Computed values

[rSCAN] As2GaSb in R3m, #160: volume = 29.9 Å³/atom
[PET-MAD-S 1.6 (machine-learned potential)] BiGaNi2 in Pmc2_1, #26, uniaxially strained by -2.4% along [001]: volume = 16.2 Å³/atom